AuInGeO4 (space group I-4), on the lattice of AgInGeO4
functional: MACE-MPA-0 (machine-learned potential)
lowest optical phonon at the zone centre (negative if imaginary): -76.22 cm⁻¹

Sr$_{2}$Ag (space group Pnnm, #58), P = 1 GPa
functional: HSE06
lowest optical phonon at the zone centre (negative if imaginary): 37.98 cm⁻¹

Co$_{5}$Ni (space group P4/mmm, #123)
functional: PBEsol
lowest optical phonon at the zone centre (negative if imaginary): 121.0 cm⁻¹

HfGeO4 (space group Pmn21), on the lattice of HfZrO4
functional: PBEsol
lowest optical phonon at the zone centre (negative if imaginary): 37.45 cm⁻¹
mean electronic relative permittivity: 6.324
long-wavelength refractive index (mean over directions): 2.515

ScKTe2 (space group R3m)
functional: PBEsol
lowest optical phonon at the zone centre (negative if imaginary): 57.84 cm⁻¹

SrVO$_{2}$ (space group R$\bar{3}$m, #166), in the unit cell of CaVO$_{2}$
functional: PBEsol
lowest optical phonon at the zone centre (negative if imaginary): 200.8 cm⁻¹

zincblende SiGe (space group F$\bar{4}$3m, #216), +2.25% [110] uniaxial strain
functional: Tersoff (force field)
lowest optical phonon at the zone centre (negative if imaginary): 429.0 cm⁻¹

VCr$_{2}$Rh$_{9}$ (space group P$\bar{3}$m1, #164)
functional: r2SCAN
lowest optical phonon at the zone centre (negative if imaginary): 103.7 cm⁻¹

BaCuP (space group P6$_{3}$/mmc, #194)
functional: PET-MAD-S 1.6 (machine-learned potential)
lowest optical phonon at the zone centre (negative if imaginary): 73.92 cm⁻¹

MgCu$_{2}$SiSeTe$_{3}$ (space group Cm, #8)
functional: HSE06
lowest optical phonon at the zone centre (negative if imaginary): 52.45 cm⁻¹

YCoH$_{6}$ (space group R$\bar{3}$m, #166)
functional: rVV10
lowest optical phonon at the zone centre (negative if imaginary): 83.65 cm⁻¹

InSe (space group C2/m, #12), ε$_{biax}$ = +1.5% in the (100) plane, all other strains zero
functional: PET-MAD-S 1.6+D3(BJ) (machine-learned potential)
remark: doubtful: it relaxed to a cell whose proportions differ from the given one's by over 8%
lowest optical phonon at the zone centre (negative if imaginary): 59.88 cm⁻¹

BaNi2P2 (space group I4/mmm), at 3 GPa
functional: r2SCAN
lowest optical phonon at the zone centre (negative if imaginary): 105.7 cm⁻¹

PdAl$_{2}$ (space group Fm$\bar{3}$m, #225), +1.2% (001) biaxial strain
functional: r2SCAN
lowest optical phonon at the zone centre (negative if imaginary): 234.9 cm⁻¹

NiIn$_{2}$ (space group Fm$\bar{3}$m, #225), +2% (001) biaxial strain
functional: HSE06
lowest optical phonon at the zone centre (negative if imaginary): 123.9 cm⁻¹

Mo$_{8}$FeW (space group P$\bar{1}$, #2)
functional: PBEsol
remark: not the ground state
lowest optical phonon at the zone centre (negative if imaginary): 133.0 cm⁻¹